Simulation summary

amorphous In-Ga-Zn oxide (In:Ga:Zn = 1:4:1), O atom (bonded to 3 Ga; 3.17 Å from the defect) at an O vacancy holding one H (charge +1; as H on metal; the missing O was bonded to 1 In and 2 Ga; nearest metals Zn at 2.0 Å, In at 2.3 Å, Ga at 2.7 Å, Ga at 3.1 Å and Ga at 3.4 Å) by LAK on r²SCAN geometries (remark: such values missed their lab check; a learned potential made the glass; includes a lasting rearrangement of the glass) -> oxygen-17 quadrupolar coupling C_Q 6.07 MHz
AuCa3 (Pnma), r2SCAN structure, axes c < a < b by LAK + Boltzmann transport with a constant mean free path (remark: the same calculation in r2SCAN missed its lab check; a component's sign depends on the scattering that is assumed) -> low-field ordinary Hall constant at 295 K for a field applied along the a direction (positive if hole-like) 1.67 ×10⁻¹⁰ m³/C, ordinary R_H at 295 K (H ∥ b, low-field limit, negative if electron-like) 3.61 ×10⁻¹⁰ m³/C, 295 K low-field ordinary Hall coefficient (B along c, electrons negative, holes positive) -0.962 ×10⁻¹⁰ m³/C, directional mean of the ordinary Hall coefficient for ω_cτ ≪ 1 at 295 K (R_H < 0 for electrons) 1.44 ×10⁻¹⁰ m³/C
3C-carborundum (F-43m), Ta in an interstitial position (Ta_i), charge +3 by HSE06 (remark: from a small supercell, whose images affect the defect strongly) -> distance between Ta and its nearest C neighbour 1.87 Å, separation between the tantalum atom and each of its 2 nearest silicon atoms 2.23 Å, distance from Ta to each of its 2nd to 5th closest C neighbours 2.28 Å, interatomic distance r(Ta–Si) to the 3rd through 4th closest Si atoms 2.46 Å
the gas-phase dissociation RhOBr2 → RhOBr + Br by PBE0-D3(BJ)//ωB97X-D3(BJ) (remark: not checked against measurements) -> ΔE_diss(0 K) 2.45 eV
gas-phase reaction RuOF2 → RuOF + F by rev-vdW-DF2//PBE0-D3(BJ) (remark: not checked against measurements; a ground state's spin is unsure) -> molar enthalpy of reaction at 298 K 463.5 kJ/mol
gas-phase reaction GaEt → Ga + Et by a collision-limit estimate on PBE0-D3(BJ) (remark: not checked against measurements) -> upper bound on log10(k∞/s⁻¹) at 200 °C -8.6, upper bound on log10(k∞/s⁻¹) at 300 °C -4.2, upper bound on log10(k∞/s⁻¹) at 400 °C -1.1
gaseous RhI(CO)2⁺, doublet, cation of: dicarbonyliodorhodium by ωB97X-D3(BJ) -> zero-point energy E_ZP 0.466 eV, lowest harmonic frequency 60 cm⁻¹, highest harmonic frequency 2295 cm⁻¹
CH2C(C)C(C)CHO/Ru(0001) by rev-vdW-DF2 -> shortest C-Ru distance (adsorbate C, surface Ru) 1.98 Å, shortest O-Ru distance (adsorbate O, surface Ru) 2.12 Å, longest C–C bond in the adsorbed species 1.49 Å, d_C–O of the adsorbed species 1.33 Å